DFT results

formula  space group  system  method  remark  isotropic hyperfine parameter a for ¹⁷O [MHz]  anisotropic ¹⁷O hyperfine coupling constant b (A∥ = a + 2b) [MHz]  ¹⁷O quadrupolar coupling constant CQ [MHz]  integrated spin magnetization in the atom's Voronoi volume [electrons]
monoclinic HfO2  P21/c  Lu on Hf's site next to Y on Hf's site, charge -1, spin 1/2, about C1 symmetry, nucleus: O with 3 Hf at 2.05 to 2.16 Å, 2.65 Å from the atom with the most spin  DD-PBE0 on HSE06 geometries  this charge is never the stable one  -15.2  -15.3  -1.64  0.089